Simulation summary

Formula  Case  Theory  Remark  Binding energy (positive if they attract) (Fermi level at the host's own trapped hole's level) [eV]
ferroelectric orthorhombic hafnium dioxide  pair made of an Y substitutional on Hf and an Al substitutional on Hf  HSE06  the host may rearrange around Al_Hf–Y_Hf(+2); the host may rearrange around Al_Hf(+1); the host may rearrange around Y_Hf(+1)  1.40